Computed values

At the r2SCAN with HSE06 band edges level, interstitial Y in YOF (space group P21/c) (remark: further charges may be stable) shows an unpaired-electron count n_unp at a net charge of +3 of 0.00, an unpaired-electron count n_unp at a net charge of +2 of 1, an unpaired-electron count n_unp at a net charge of +1 of 2, an unpaired-electron count n_unp at a net charge of 0 of 1, an unpaired-electron count n_unp at a net charge of -2 of 1 and an unpaired-electron count n_unp at a net charge of -3 of 0.00.

According to DFT-r2SCAN, the (110) facet of half-Heusler MgAuSn (space group F-43m) (MgAuSn termination above MgAuSn) has a surface relaxation Δz of the outer Mg atoms (relative to the slab center, outward positive) of -0.16 angstrom, a surface relaxation Δz of the outer Au atoms (relative to the slab center, outward positive) of -0.12 angstrom and a surface relaxation Δz of the outer Sn atoms (relative to the slab center, outward positive) of 0.16 angstrom.

At the DFT-r2SCAN level, a random alloy of Fe0.25Al0.75Pt3 (space group Pm-3m) shows a mean magnitude of ms(Fe) inside atomic spheres of 3.62 μ_B and a mean magnitude of ms(Pt) inside atomic spheres of 0.07 μ_B.

According to r2SCAN+rVV10 with HSE06 band edges, Nb on W's site in WMoS4 (space group P-6m2) has a (0/-1) acceptor level above the valence band of 0.09 eV and a (0/-1) acceptor level below the conduction band of 1.28 eV.

According to r2SCAN+rVV10 with HSE06 band edges, Rb vacancy in Rb2SrThS4 (space group P2/m) (site 1a at 0 0 0, in the growth that favours it most) (remark: further charges may be stable) has an energy of formation for net charge +1 with the electron chemical potential at the VBM of 1.86 eV, an energy of formation for net charge 0 with the electron chemical potential at the VBM of 1.46 eV and an energy of formation for net charge -1 with the electron chemical potential at the VBM of 1.94 eV.

At the r2SCAN+rVV10 with HSE06 band edges level, nitrogen replacing tellurium in cubic Na1 Pr1 Te2 (space group Fd-3m) (under the most favorable growth conditions for the defect) shows an energy of formation for net charge +1 with the electron chemical potential at the VBM of 2.23 eV, an energy of formation for net charge 0 with the electron chemical potential at the VBM of 2.11 eV and an energy of formation for net charge -1 with the electron chemical potential at the VBM of 2.16 eV.

At the DFT-r2SCAN level, the (110) facet of tetragonal P1 Zr3 (space group P42/n) (2 Zr termination above ZrP) shows a γ_surf of 1.82 J/m2.

According to DFT-r2SCAN, the (011) surface of Ta3B4 (space group Immm) (ending in half a plane of Ta over B and, on the other side, ending in half a plane of Ta over Ta and Ta) has a mean E_surf of 3.82 J/m2 and an azimuthally averaged mean surface stress (tensile > 0) of 3.3 N/m.

According to r2SCAN with HSE06 band edges, beryllium replacing aluminum in rhombohedral Al2 Mg1 O6 Ti1 (space group R3) (3a position with (x, y, z) = (0, 0, 0.21)) has an unpaired-electron count n_unp at a net charge of +2 of 1, an unpaired-electron count n_unp at a net charge of +1 of 0.00, an unpaired-electron count n_unp at a net charge of 0 of 1 and an unpaired-electron count n_unp at a net charge of -1 of 0.00.

At the r2SCAN+rVV10 level, the Ga–In exchange defect in cubic ordered In0.875Ga0.125P (space group F-43m) (charge: 0) shows an energy cost of swapping two nearby atoms of -0.26 eV.

According to DFT-r2SCAN, a disordered solid solution of Sn0.633Ge0.367 (space group Fd-3m) has a cell volume per atom of 30.4 A^3/atom.

According to r2SCAN+rVV10, the (131) facet of monoclinic Mn1 Se6 Sn5 (space group C2/m) (Se termination above MnSn5Se4, from the bulk band edges) has an ionization energy of 4.15 eV.

At the DFT-r2SCAN level, the (110) facet of orthorhombic As1 Be1 P1 Sn1 (space group I212121) (P termination above BeSn, from the bulk band edges) shows an electron affinity of 4.18 eV.

According to r2SCAN with HSE06 band edges, Se vacancy in Mg5SeS4 (space group I4/mmm) (in the growth that favours it most) (remark: further charges may be stable) has an energy of formation for net charge +2 with the electron chemical potential at the VBM of -3.08 eV, an energy of formation for net charge +1 with the electron chemical potential at the VBM of -1.15 eV and an energy of formation for net charge 0 with the electron chemical potential at the VBM of 1.19 eV.

At the DFT-r2SCAN level, the (10-11) surface of MoRu7 (space group P-6m2) (ending in 2 Ru over MoRu) shows a work function φ of 4.51 eV.

At the DFT-r2SCAN level, Sb on Si's site next to Sn on Si's site in diamond cubic Si (space group Fd-3m) shows a binding energy Eb for Sb_Si^+1 + Sn_Si^0 → (Sb_Si-Sn_Si)^+1 (isolated defects minus complex) of 0.01 eV.

At the r2SCAN with HSE06 band edges level, nitrogen replacing oxygen in cubic ZrOS (zirconium oxide sulfide) (space group P213) (under the most favorable growth conditions for the defect) shows a defect formation energy at mid-gap of 0.85 eV.

At the r2SCAN with HSE06 band edges level, a calcium antisite on the aluminum site in calcium monoaluminate-II (Wyckoff 4e, fractional coordinates (0.3, 0.1, 0.89), defect formation energy minimized over allowed chemical potentials) shows a defect formation energy at mid-gap of 2.07 eV.

At the r2SCAN+rVV10 level, the (100) surface of In4Se3 (space group Pnnm) (ending in In over In and InSe, from the bulk band edges) shows an electron affinity of 3.93 eV.

According to r2SCAN+rVV10, rhombohedral Ag1 Sb2 Te4 (space group R-3m) has a calculated monolayer band gap of 0.00 eV.

At the r2SCAN+rVV10 with HSE06 band edges level, Se on Br's site in Cs3Bi2Br9 (space group P-3m1) (site 3e at 0.5 0 0, in the growth that favours it most) shows a defect formation energy at mid-gap of 1.04 eV.

At the DFT-HSE06 level, an indium antisite on the zinc site in stannite CuZn2InS4 shows a (+1/0) donor level above the valence band of 2.01 eV and a (+1/0) donor level below the conduction band of 0.03 eV.

According to r2SCAN+rVV10 with HSE06 band edges, arsenic replacing tellurium in orthorhombic Rb2 Te3 (space group Pnma) (Wyckoff 4c, x = 0.38, y = 0.25, z = 0.17, in the chemical potential limit that most favors the defect) has an energy of formation for net charge +1 with the electron chemical potential at the VBM of 0.41 eV, an energy of formation for net charge 0 with the electron chemical potential at the VBM of 0.52 eV and an energy of formation for net charge -1 with the electron chemical potential at the VBM of 1.51 eV.

At the r2SCAN with HSE06 band edges level, trigonal BaGe4O9 (barium tetragermanate) (space group P321) (remark: The perfect crystal gains by a distortion that a defect or a carrier set off in another calculation, so it is probably unstable at 0 K, and these numbers are for the undistorted form) shows an n-type Fermi-level limit below the conduction band edge of 0.30 eV.